Within HSE06+D3(BJ)-ATM, tetragonal SrCaRu<sub>2</sub>O<sub>6</sub> in I-42m, No. 121 is found to have a net moment of 0.40 μB per atom.
Au₄CeSi₂ in No. 65 (-3% (100) biaxial strain) was studied in PBE, where its net moment equals 0.09 μB per atom.
Within PBEsol, orthorhombic MnHg<sub>2</sub>Ga<sub>2</sub> in Fmmm, No. 69 ((001) in-plane biaxial strain of -2.4%) (remark: not the ground state) is found to have a net moment of 0.20 μB per atom.
Within optB86b-vdW, orthorhombic TiVO<sub>4</sub> in Pmc2<sub>1</sub>, No. 26 is found to have a net moment of 0.16 μB per atom.
Within PBE+U, CaMnBO4 in Ccc2 is found to have a net moment of 0.57 μB per atom.
monoclinic lithium nickel dioxide (LiNiO<sub>2</sub>) in C2/m, No. 12 ((100) in-plane biaxial strain of +4.5%) was studied in PBE, where its net moment equals 0.25 μB per atom.
Within PBE, tetragonal ScMnNiGa<sub>2</sub> in P4/nmm, No. 129 is found to have a net moment of 0.00 μB per atom.
NiAs-type manganese monotelluride (-0.5% [1-100] uniaxial strain) was studied in PBE, where its net moment equals 0.00 μB per atom.